formula, case, theory, remark, result
"orthorhombic (oIII, Pca2_1) Hf0.5Zr0.5O2 with 1.56% of its oxygen sites left vacant without charge compensation", "(001) film at 0% biaxial strain, one quasi-random Hf16Zr16O63 cell, uniform polarization reversal with oxygen crossing the cation planes, through Pbcm", LDA, not checked against measurements, "ferroelectric switching energy barrier 135.9 meV per formula unit; end-point energy difference of the switching path (final minus initial) at fixed dopant arrangement 0.0 meV per formula unit; ferroelectric polarization Ps along c, half of the total reversal 2P_s 65.7 μC/cm2"
Mg/Sn co-substituted wurtzite GaN with cation-site fractions of 25% Mg and 25% Sn, "stress-free, one quasi-random Ga24Mg12Sn12N48 cell, uniform polarization reversal through the layered hexagonal structure", LDA, not checked against measurements, "ferroelectric switching energy barrier 276.0 meV per formula unit; end-point energy difference of the switching path (final minus initial) at fixed dopant arrangement 5.0 meV per formula unit; ferroelectric polarization Ps along c, half of the total reversal 2P_s 123.5 μC/cm2"
"orthorhombic (oIII, Pca2_1) Hf0.25Zr0.75O2 with 3.12% of its oxygen sites left vacant without charge compensation", "stress-free, one quasi-random Zr24Hf8O62 cell, uniform polarization reversal with oxygen crossing the cation planes, through Pbcm", LDA, not checked against measurements; a harder search found a lower structure, ferroelectric switching energy barrier 112.8 meV per formula unit; end-point energy difference of the switching path (final minus initial) at fixed dopant arrangement 3.4 meV per formula unit
polar orthorhombic (Pca21) Hf0.5Zr0.5O2 with Ge on 3.12% of the cation sites and Ce on 3.12% of the cation sites, "stress-free, one quasi-random Hf15Zr15GeCeO64 cell, uniform polarization reversal with oxygen crossing the cation planes, through Pbcm", HSE06 on r2SCAN+rVV10 geometries, not checked against measurements, ferroelectric switching energy barrier 183.3 meV per formula unit
polar Pca2₁ HfO2 containing Mg on 6.25% of cation sites together with compensating O-site vacancies on 3.12% of O sites, "(001) film at -2% biaxial strain, one quasi-random Hf30Mg2O62 cell, uniform polarization reversal through the tetragonal structure", r2SCAN, not checked against measurements; the tetragonal structure is distorted, "ferroelectric switching energy barrier 49.5 meV per formula unit; end-point energy difference of the switching path (final minus initial) at fixed dopant arrangement 7.5 meV per formula unit; ferroelectric polarization Ps along c, half of the total reversal 2P_s 50.1 μC/cm2"
wurtzite ZnS doped with 33.3% Cd on the cation sites, "stress-free, one quasi-random Zn32Cd16S48 cell, uniform polarization reversal through the layered hexagonal structure", r2SCAN+rVV10, not checked against measurements, "ferroelectric switching energy barrier 288.9 meV per formula unit; end-point energy difference of the switching path (final minus initial) at fixed dopant arrangement 0.1 meV per formula unit; ferroelectric polarization Ps along c, half of the total reversal 2P_s 60.2 μC/cm2"
polar orthorhombic (Pca21) Hf0.75Zr0.25O2 with Al on 6.25% of the cation sites and compensating vacancies on 1.56% of the O sites, "stress-free, one quasi-random Hf23Zr7Al2O63 cell, uniform polarization reversal with the polar and spacer layers swapping roles", LDA, not checked against measurements, "ferroelectric switching energy barrier 44.4 meV per formula unit; end-point energy difference of the switching path (final minus initial) at fixed dopant arrangement 26.1 meV per formula unit; ferroelectric polarization Ps along c, half of the total reversal 2P_s 46.2 μC/cm2"
w-AlN with 25% of the cation sites occupied by Mg and 25% by Zr (dopants in every other c-plane only), "stress-free, Al24Mg12Zr12N48 cell, uniform polarization reversal through the layered hexagonal structure", r2SCAN, not checked against measurements, "ferroelectric switching energy barrier 77.6 meV per formula unit; end-point energy difference of the switching path (final minus initial) at fixed dopant arrangement 0.0 meV per formula unit; ferroelectric polarization Ps along c, half of the total reversal 2P_s 111.6 μC/cm2"
polar orthorhombic (Pca21) Hf0.5Zr0.5O2, "(101) film at +2% biaxial strain, one quasi-random Hf16Zr16O64 cell, uniform polarization reversal with oxygen crossing the cation planes, through Pbcm", HSE06 on r2SCAN+rVV10 geometries, not checked against measurements, ferroelectric switching energy barrier 211.2 meV per formula unit
polar orthorhombic (Pca21) HfO2 with N on 3.12% of the anion sites and compensating vacancies on 1.56% of the O sites, "(111) film at 0% biaxial strain, Hf32O61N2 cell, uniform polarization reversal with the polar and spacer layers swapping roles", r2SCAN, not checked against measurements; another path to the same state is lower, ferroelectric switching energy barrier 88.0 meV per formula unit
Mg/Sn co-substituted wurtzite GaN with cation-site fractions of 12.5% Mg and 12.5% Sn, "stress-free, one quasi-random Ga36Mg6Sn6N48 cell, uniform polarization reversal through the layered hexagonal structure", r2SCAN, not checked against measurements, "ferroelectric switching energy barrier 374.6 meV per formula unit; end-point energy difference of the switching path (final minus initial) at fixed dopant arrangement -1.7 meV per formula unit; ferroelectric polarization Ps along c, half of the total reversal 2P_s 127.0 μC/cm2"
polar orthorhombic (Pca21) Hf0.5Zr0.5O2 with Ba on 6.25% of the cation sites and Ta on 12.5% of the cation sites, "stress-free, one quasi-random Hf13Zr13Ta4Ba2O64 cell, uniform polarization reversal through the tetragonal structure", HSE06 on r2SCAN+rVV10 geometries, not checked against measurements, ferroelectric switching energy barrier 33.4 meV per formula unit
polar orthorhombic ZrO2 (space group 29) with a cation-site Ti fraction of 12.5%, "(001) film at -2% biaxial strain, one quasi-random Zr28Ti4O64 cell, uniform polarization reversal with the polar and spacer layers swapping roles", r2SCAN, not checked against measurements, "ferroelectric switching energy barrier 43.9 meV per formula unit; end-point energy difference of the switching path (final minus initial) at fixed dopant arrangement 0.0 meV per formula unit; ferroelectric polarization Ps along c, half of the total reversal 2P_s 58.7 μC/cm2"
polar Pca2₁ HfO2 containing Y on 12.5% of cation sites together with compensating O-site vacancies on 3.12% of O sites, "(111) film at 0% biaxial strain, one quasi-random Hf28Y4O62 cell, uniform polarization reversal with oxygen crossing the cation planes, through Pbcm", r2SCAN+rVV10, not checked against measurements, "ferroelectric switching energy barrier 184.2 meV per formula unit; end-point energy difference of the switching path (final minus initial) at fixed dopant arrangement 21.8 meV per formula unit; ferroelectric polarization Ps along c, half of the total reversal 2P_s 70.3 μC/cm2; spontaneous polarization Ps perpendicular to the film plane 40.8 μC/cm2"
polar Pca2₁ HfO2 containing Ca on 6.25% of cation sites together with compensating O-site vacancies on 3.12% of O sites, "(001) film at -2% biaxial strain, one quasi-random Hf30Ca2O62 cell, uniform polarization reversal with oxygen crossing the cation planes, through Pbcm", PBEsol, not checked against measurements, "ferroelectric switching energy barrier 131.6 meV per formula unit; end-point energy difference of the switching path (final minus initial) at fixed dopant arrangement -0.1 meV per formula unit; ferroelectric polarization Ps along c, half of the total reversal 2P_s 64.0 μC/cm2"
wurtzite ZnO with Cd on 25% of the cation sites, "(0001) film at -2% biaxial strain, one quasi-random Zn36Cd12O48 cell, lowest unconstrained path found for polarization reversal in 48 formula units", r2SCAN, not checked against measurements, ferroelectric switching energy barrier 63.6 meV per formula unit
Mg/W co-substituted wurtzite AlN with cation-site fractions of 6.25% Mg and 2.08% W, "stress-free, one quasi-random Al44Mg3WN48 cell, uniform polarization reversal through the layered hexagonal structure", r2SCAN+rVV10, not checked against measurements, "ferroelectric switching energy barrier 178.6 meV per formula unit; end-point energy difference of the switching path (final minus initial) at fixed dopant arrangement -5.2 meV per formula unit; ferroelectric polarization Ps along c, half of the total reversal 2P_s 131.8 μC/cm2"
polar orthorhombic (Pca21) ZrO2 with Sr on 3.12% of the cation sites and Ta on 6.25% of the cation sites, "stress-free, one quasi-random Zr29Ta2SrO64 cell, uniform polarization reversal with oxygen crossing the cation planes, through Pbcm", r2SCAN, not checked against measurements, "ferroelectric switching energy barrier 137.3 meV per formula unit; end-point energy difference of the switching path (final minus initial) at fixed dopant arrangement -0.1 meV per formula unit; ferroelectric polarization Ps along c, half of the total reversal 2P_s 67.9 μC/cm2"
Ca/Ti co-substituted wurtzite AlN with cation-site fractions of 16.7% Ca and 16.7% Ti, "(0001) film at -3% biaxial strain, one quasi-random Al32Ca8Ti8N48 cell, lowest unconstrained path found for polarization reversal in 48 formula units", HSE06 on r2SCAN+rVV10 geometries, not checked against measurements, ferroelectric switching energy barrier 53.4 meV per formula unit
wurtzite GaN doped with 25% Cr on the cation sites, "stress-free, one quasi-random Ga36Cr12N48 cell, uniform polarization reversal through the layered hexagonal structure", r2SCAN, "not checked against measurements; a structure has almost no gap, so the k-mesh may be too coarse; an electronic state is unsure", ferroelectric switching energy barrier 281.3 meV per formula unit; end-point energy difference of the switching path (final minus initial) at fixed dopant arrangement 2.1 meV per formula unit
polar orthorhombic (Pca21) Hf0.5Zr0.5O2 with Al on 6.25% of the cation sites and Ta on 6.25% of the cation sites, "(001) film at 0% biaxial strain, one quasi-random Hf14Zr14Al2Ta2O64 cell, uniform polarization reversal with oxygen crossing the cation planes, through Pbcm", LDA, not checked against measurements, "ferroelectric switching energy barrier 143.0 meV per formula unit; end-point energy difference of the switching path (final minus initial) at fixed dopant arrangement 3.5 meV per formula unit; ferroelectric polarization Ps along c, half of the total reversal 2P_s 72.5 μC/cm2"
polar orthorhombic (Pca21) ZrO2 with In on 6.25% of the cation sites and compensating vacancies on 1.56% of the O sites, "(001) film at -2% biaxial strain, one quasi-random Zr30In2O63 cell, lowest unconstrained path found for polarization reversal in 32 formula units", PBEsol, not checked against measurements, ferroelectric switching energy barrier 26.2 meV per formula unit
wurtzite Zn0.67Mg0.33O with 4.17% of the anions replaced by S, "stress-free, one quasi-random Zn32Mg16O46S2 cell, uniform polarization reversal through the layered hexagonal structure", r2SCAN+rVV10, not checked against measurements, "ferroelectric switching energy barrier 69.1 meV per formula unit; end-point energy difference of the switching path (final minus initial) at fixed dopant arrangement 8.2 meV per formula unit; ferroelectric polarization Ps along c, half of the total reversal 2P_s 80.6 μC/cm2"
"polar orthorhombic ZrO2 (Pca2₁) with N on 3.12% of anion sites, charge-compensated by vacancies on 1.56% of O sites", "(001) film at -2% biaxial strain, Zr32O61N2 cell, uniform polarization reversal with the polar and spacer layers swapping roles", PBEsol, not checked against measurements, "ferroelectric switching energy barrier 54.4 meV per formula unit; end-point energy difference of the switching path (final minus initial) at fixed dopant arrangement 40.5 meV per formula unit; ferroelectric polarization Ps along c, half of the total reversal 2P_s 57.2 μC/cm2"